C solute at the Σ11 (332)/[1$\bar{1}$0] symmetrical tilt grain boundary of bcc W (one impurity atom per 0.94 nm²) was studied in DFT (r2SCAN) (remark: not checked against measurements), where its segregation energy of the interstitial solute to the free surface, referenced to an interstitial site in bulk W, most favourable site on either fracture surface (negative favours segregation) equals -2.12 eV.